r²SCAN+D3(BJ)-ATM predicts that rhombohedral SrRh<sub>2</sub>Zn (space group No. 166) has a volume of 21.9 Å³ per atom.
r²SCAN+D3(BJ) predicts that cubic Sc<sub>3</sub>ZnO (space group No. 221) has a volume of 16.1 Å³ per atom.
mBEEF predicts that Hg3SeTe2 (space group Cm) has a volume of 33.0 Å³ per atom.
DFT (PBEsol) gives cubic Cs<sub>2</sub>AgRhF<sub>6</sub> (space group No. 225) a volume of 16.9 Å³ per atom.
DFT (r2SCAN) gives rhombohedral Ca<sub>3</sub>GeN<sub>3</sub> (space group No. 148) a volume of 16.2 Å³ per atom.
hybrid DFT (HSE06) predicts that MgCdZnHgS4 (space group I-4) has a volume of 23.4 Å³ per atom.
DFT (PBEsol) gives hexagonal Cd<sub>3</sub>SSe<sub>2</sub> (space group No. 186) a volume of 27.0 Å³ per atom.
SCAN+rVV10 predicts that CaMgLaPt2 (space group F222) has a volume of 22.8 Å³ per atom.
PET-OMat-S (machine-learned potential) predicts that tetragonal Mn<sub>5</sub>FeCo<sub>4</sub> (space group No. 123) has a volume of 11.4 Å³ per atom.
DFT (PBEsol) predicts that monoclinic SrAuSbTe<sub>3</sub> (space group No. 11) has a volume of 30.3 Å³ per atom.
PET-OMat-S (machine-learned potential) gives hexagonal Co<sub>3</sub>Ni (space group No. 187) a volume of 10.8 Å³ per atom.
DFT (PBEsol) predicts that HgCd4STe4 (space group I-4) has a volume of 32.1 Å³ per atom.
mBEEF gives hexagonal U<sub>2</sub>ReAl<sub>3</sub> (space group No. 194) (remark: doubtful) a volume of 17.5 Å³ per atom.
r²SCAN+D3(BJ) predicts that trigonal ordered PtSe<sub>1.5</sub>S<sub>0.5</sub> (space group No. 164) has a volume of 20.5 Å³ per atom.
DFT (PBEsol) predicts that orthorhombic Ba<sub>3</sub>Al<sub>2</sub>Ge<sub>2</sub> (space group No. 71) has a volume of 31.0 Å³ per atom.
PBEsol+D3 gives rhombohedral Sb<sub>2</sub>S<sub>2</sub>Te (space group No. 166) (remark: doubtful: it relaxed to a cell whose proportions differ from the given one's by over 8%) a volume of 25.5 Å³ per atom.